{"compound": "Y6Bi2Sb3Te", "space_group": "C2/m", "method": "r2SCAN+rVV10", "bulk modulus [GPa]": 64}
{"compound": "Mg5InSn6", "space_group": "Immm", "method": "r²SCAN", "bulk modulus [GPa]": 50}
{"compound": "CaPtAl11", "space_group": "C2/m", "method": "r²SCAN", "bulk modulus [GPa]": 89}
{"compound": "Ag2CrF5", "space_group": "Immm", "method": "r2SCAN+U", "bulk modulus [GPa]": 70}
{"compound": "LiMgPtSn", "space_group": "F-43m", "method": "r²SCAN", "bulk modulus [GPa]": 99}
{"compound": "TaFeRuZn", "space_group": "F-43m", "method": "r²SCAN", "bulk modulus [GPa]": 193}
{"compound": "In4Se5S", "space_group": "C2/m", "method": "r2SCAN+rVV10", "bulk modulus [GPa]": 49}
{"compound": "NbWPd", "space_group": "P4/nmm", "method": "r²SCAN", "bulk modulus [GPa]": 234}
{"compound": "TiTa6Rh", "space_group": "Amm2", "method": "r²SCAN", "bulk modulus [GPa]": 202}
{"compound": "CaTi2Ga4", "space_group": "I4/mmm", "method": "r²SCAN", "bulk modulus [GPa]": 88}
{"compound": "Sc6P2Se3S", "space_group": "C2/m", "method": "r²SCAN", "bulk modulus [GPa]": 94}
{"compound": "La2SiP", "space_group": "Cmcm", "method": "r2SCAN+rVV10", "bulk modulus [GPa]": 73}
{"compound": "HfZr3C2", "space_group": "P-3m1", "method": "r²SCAN", "bulk modulus [GPa]": 124}
{"compound": "Ni5PtAl6", "space_group": "Cmmm", "method": "r²SCAN", "bulk modulus [GPa]": 181}
{"compound": "BaSrNiF6", "space_group": "P-31c", "method": "r2SCAN+U", "bulk modulus [GPa]": 56}
{"compound": "La3ScIn12", "space_group": "P4/mmm", "method": "r²SCAN", "bulk modulus [GPa]": 56}
{"compound": "AgGaAl", "space_group": "P3m1", "method": "r²SCAN", "bulk modulus [GPa]": 90}
{"compound": "IrSi3P3", "space_group": "P1", "method": "r²SCAN", "bulk modulus [GPa]": 145}
{"compound": "SrPtCu4", "space_group": "P-6m2", "method": "r²SCAN", "bulk modulus [GPa]": 110}
{"compound": "SrCa2MoO6", "space_group": "P21/c", "method": "r²SCAN", "bulk modulus [GPa]": 111}
{"compound": "Sc2TiNiCu2Al3", "space_group": "Amm2", "method": "r²SCAN", "bulk modulus [GPa]": 118}
{"compound": "Y3Ni4Cu2", "space_group": "C2/m", "method": "r²SCAN", "bulk modulus [GPa]": 107}
{"compound": "full-Heusler Pd2MnSn", "method": "r²SCAN", "bulk modulus [GPa]": 141}
{"compound": "Zr6IrZn5", "space_group": "Cmmm", "method": "r²SCAN", "bulk modulus [GPa]": 126}